crystal & space group & functional & result \\
\hline
Rb2HfBr2F4 & I4/mmm & r2SCAN+rVV10 & electron effective mass mn* (density of states) 17 mₑ; effective density of states for electrons at T = 300 K 1.8e+21 cm^-3; energy difference between the first and second conduction bands 0.00 eV; effective hole mass 1.9 mₑ; mh* (DOS) 14 mₑ; effective DOS Nv (T = 300 K) 1.3e+21 cm^-3 \\
C8H5ClN2O2 & P21/c & r2SCAN+rVV10 & electron effective mass mn* (density of states) 13 mₑ; effective density of states for electrons at T = 300 K 1.2e+21 cm^-3; energy difference between the first and second conduction bands 0.00 eV; effective hole mass 23 mₑ; mh* (DOS) 19 mₑ; effective DOS Nv (T = 300 K) 2.1e+21 cm^-3 \\
spinel Y2CdS4 & - & r2SCAN+rVV10 & electron effective mass mn* (density of states) 0.27 mₑ; effective density of states for electrons at T = 300 K 3.5e+18 cm^-3; energy difference between the first and second conduction bands 1.08 eV; effective hole mass 1.1 mₑ; mh* (DOS) 2.7 mₑ; effective DOS Nv (T = 300 K) 1.1e+20 cm^-3 \\
LiNpBr4 & Imma & r2SCAN+rVV10 & electron effective mass mn* (density of states) 31 mₑ; effective density of states for electrons at T = 300 K 4.3e+21 cm^-3; energy offset of the next same-spin conduction band 0.00 eV; effective hole mass 22 mₑ; mh* (DOS) 16 mₑ; effective DOS Nv (T = 300 K) 1.6e+21 cm^-3 \\
Ba2AgF8 & Immm & r2SCAN & electron effective mass mn* (density of states) 11 mₑ; effective density of states for electrons at T = 300 K 8.9e+20 cm^-3; energy offset of the next same-spin conduction band 0.58 eV; effective hole mass 12 mₑ; mh* (DOS) 21 mₑ; effective DOS Nv (T = 300 K) 2.4e+21 cm^-3 \\
SrBi3Fe3TiO12 & R3 & r2SCAN+U & electron effective mass mn* (density of states) 10 mₑ; effective density of states for electrons at T = 300 K 7.9e+20 cm^-3; energy offset of the next same-spin conduction band 0.07 eV; effective hole mass 5.1 mₑ; mh* (DOS) 11 mₑ; effective DOS Nv (T = 300 K) 8.7e+20 cm^-3 \\
Ba5(PO4)3F (barium fluoride phosphate) & P63/m & r2SCAN & electron effective mass mn* (density of states) 0.52 mₑ; effective density of states for electrons at T = 300 K 9.5e+18 cm^-3; energy difference between the first and second conduction bands 0.62 eV; effective hole mass 11 mₑ; mh* (DOS) 12 mₑ; effective DOS Nv (T = 300 K) 9.8e+20 cm^-3 \\
Rb3LaSb2O8 & P-3m1 & r2SCAN & electron effective mass mn* (density of states) 0.55 mₑ; effective density of states for electrons at T = 300 K 1e+19 cm^-3; energy difference between the first and second conduction bands 1.27 eV; effective hole mass 12 mₑ; mh* (DOS) 13 mₑ; effective DOS Nv (T = 300 K) 1.1e+21 cm^-3 \\